Computed values

At the optB88-vdW+SOC level, Fe1 Mn2 Ta3 [P4/mmm, tetragonal] shows a net spin moment of 0.10 μB/atom.

According to PBEsol, Zr2VFe3 [R-3m] (at 12 GPa) has a net spin moment of 0.23 μB/atom.

According to PBEsol+U, La1 Mn3 Ti2 [P4/mmm, tetragonal] has a net spin moment of 0.81 μB/atom.

According to PBEsol, Co4 Si1 [I4/m, tetragonal] (-1.5% axial strain in the [001] direction) has a net spin moment of 0.82 μB/atom.

At the LDA level, Co1 Ge1 Ti1 [P-62m, hexagonal] shows a net spin moment of 0.06 μB/atom.

According to LDA+U, Gd1 O1 Se2 Te1 [P4/nmm, tetragonal] has a net spin moment of 1.40 μB/atom.

According to rVV10, Co6 Lu1 Sc1 Ti4 [I4/mmm, tetragonal] (at 2.5 gigapascals) has a net spin moment of 0.33 μB/atom.

According to LDA, As2 Cr1 Hf1 [P-3m1, trigonal] (-2% isotropic strain within the (0001) plane) has a net spin moment of 0.00 μB/atom.

According to HSE06, Ir2 Ni1 [P-3m1, trigonal] (-1% axial strain in the [11-20] direction) has a net spin moment of 0.35 μB/atom.

According to HISS, Fe2 Mn1 Pt1 [R-3m, rhombohedral] (remark: not the ground state) has a net spin moment of 2.73 μB/atom.

According to r²SCAN, Cd5 Mn3 Se4 Te4 [R3m, rhombohedral] (remark: not the ground state) has a net spin moment of 0.94 μB/atom.

At the PBEsol+SOC level, rhombohedral perovskite LaCrO3 (remark: not the ground state) shows a net spin moment of 0.60 μB/atom.

At the vdW-DF-C09 level, Al7 Ni1 [Fm-3m, cubic] (lattice fixed to that of TiAl7) shows a net spin moment of 0.00 μB/atom.

At the HISS level, Co1 Ni1 Pt4 [P4/mmm, tetragonal] (+1.5% axial strain in the [100] direction) shows a net spin moment of 0.77 μB/atom.

At the r²SCAN level, Fe3 O5 Sr2 [Cmmm, orthorhombic] shows a net spin moment of 1.14 μB/atom.

At the HSE06+SOC level, Sm2O2S [P-3m1] shows a net spin moment of 1.98 μB/atom.